Simulation summary

Al at the Sn position (Al_Sn) in a sheet of Sn2NbS6 (1 in 8) was studied in HSEsol+SOC, where its DOS within ~0.4 eV of EF equals 0.185 states/eV per atom.
Within PET-MAD-S 1.6 (machine-learned potential), a (110)-oriented Ag2W5 surface [C2/m, No. 12] (8.7 Å film) is found to have a surface formation energy of 2.82 J m-2.
Within DFT-PBEsol, Co3Al4 [R3m] is found to have a DOS within ~0.2 eV of EF of 0.786 states/eV per atom, a degree of spin polarisation around EF of -32.03 % and a largest single-site spin moment (m_max) of 1.370 Bohr magnetons.
Neutral interstitial C (C_i) in Pt2MnZr [P4/mmm, No. 123] (32-atom cell) was studied in DFT-r2SCAN, where its displacement d_max of the most displaced host atom equals 0.170 Å.
Within vdW-DF2, a (11-20)-oriented CuGeAsSe surface [R3m, No. 160] (5.9 Å film) (remark: doubtful: it includes the strain energy of another functional's geometry) is found to have a surface formation energy of 0.53 J m-2.
a (110)-oriented RbPS3 surface [Immm, No. 71] (16.1 Å film) was studied in DFT-r2SCAN, where its valence band maximum below the vacuum level equals 5.38 eV.
Within DFT-HSE06, the (001) surface of Pb2PdCl6 [P21/c] (4.0 Å film) is found to have an E_vac − E_CBM of 4.41 eV.
CaTlSCl [R3m] was studied in r²SCANh, where its computed E_gap equals 3.38 eV.